Calculated properties

Calculations on Ag$_{2}$RbI$_{3}$ (space group No. 63) with PBEsol yield an E$_{form}$ of -0.79 eV atom⁻¹.
Calculations on NiFeB$_{2}$ (space group No. 26) with PBEsol yield an E$_{form}$ of -0.41 eV atom⁻¹.
With PBE, we obtain for Co$_{6}$NbTa (space group No. 123) ((100) in-plane biaxial strain of +2.4%, no out-of-plane cell relaxation) a density of states within about 0.2 eV of the Fermi energy of 1.127 states/eV per atom, a total energy per atom referenced to zero strain of 21.49 meV/atom and a direction-averaged in-plane stress σ$_{ip}$ (positive for tension) of 11.55 GPa.
With PBE, we obtain for GaSc$_{2}$N$_{3}$ (space group No. 164) (remark: doubtful: it includes the strain energy of another functional's geometry) an E$_{form}$ of -1.25 eV atom⁻¹.
Calculations on L10 AuAg (space group No. 123) (+1% strain applied along the [100] axis) with r2SCAN yield a calculated electronic band gap of 0.00 eV.
Calculations on CdAuSb (space group No. 216) with LDA yield a mean atomic volume of 22.7 A^3/atom.
Calculations on Bi2AlN3 (space group P-3m1) (at 3 GPa) with PBEsol yield a lowest zone-centre optic mode frequency (negative when imaginary) of 62.59 cm⁻¹.
With PBE, we obtain for Ir3Al4 (space group C2/m) (on the lattice of Ni3Al4) (remark: doubtful: a control may not isolate what it is meant to, or may not be quite as described) a DOS at the Fermi level of 0.389 states/eV per atom.
Calculations on Si$_{4}$GeSn$_{3}$ (space group No. 3) with GFN1-xTB (tight binding) yield a compression modulus of 69 GPa.
Calculations on Zn2SeTe (space group P3m1) (+1% uniaxial strain along [0001]) with Stillinger-Weber (force field) yield a mean atomic volume of 25.8 A^3/atom.
With PBE, we obtain for CdInAlO4 (space group Imma) (-2.4% biaxial strain in the (001) plane) a maximum first-shell bond length around oxygen of 2.240 angstrom and an out-of-plane strain normal to (001) of 2.863 %.
Calculations on lithium iron(III) pyrophosphate (space group No. 4) (-1% strain applied along the [001] axis) with PBE (remark: not the ground state; doubtful) yield an electron effective mass m* of 7.89 m_0.
With SevenNet-0+D3(BJ) (machine-learned potential), we obtain for CdTiO3 (space group R3c) (on the lattice of CdZrO3) an elastic tensor component C$_{11}$ of 126.8 GPa, an elastic tensor component C$_{12}$ of 56.70 GPa, an elastic tensor component C$_{13}$ of -3.54 GPa, an elastic tensor component C$_{33}$ of 65.77 GPa and an elastic tensor component C$_{44}$ of -1.58 GPa.
With WC, we obtain for Li$_{3}$K$_{3}$PAs (space group No. 160) (+1.6% (0001) biaxial strain) a calculated E$_{g}$ (direct) of 1.190 eV.
Calculations on ferroelectric LN (space group No. 161) with PBEsol yield a VRH shear modulus G of 67.24 GPa, an aggregate Young's modulus Y (VRH) of 169.1 GPa, an elastic tensor component C$_{11}$ of 202.1 GPa, an elastic tensor component C$_{12}$ of 61.44 GPa and an elastic tensor component C$_{13}$ of 71.70 GPa. In the lab, it shows a shear modulus of 68 GPa, a Young's modulus of 170 GPa, a C11 of 203 GPa (trigonal, 298 K), a C12 of 53 GPa (trigonal, single crystal, 298 K) and a C13 of 75 GPa (single crystal).
Calculations on HgCdSe$_{2}$ (space group No. 156) ((11$\bar{2}$0) in-plane biaxial strain of -4.5%, no out-of-plane cell relaxation) with PBE+D3 (remark: without LO-TO splitting) yield a highest Γ-point phonon frequency of 216 cm⁻¹.